crystal  system  method  remark  hole capture barrier from Marcus theory (initial charge state -1) [eV]
m-HfO2  C_O, 4-coordinate O site, mean O–Hf bond length 2.20 Å, spin-only moments 0 μB (charge 0) and 1 μB (charge -1)  HSE06  one charge is never the lowest (negative U); a lower electronic state was found; other motions may carry the capture; the carrier changes its orbital on the way; one vibration describes it poorly; the host also self-traps holes; from an extrapolated curve; such barriers missed their lab check, and real ones can be far lower  0.00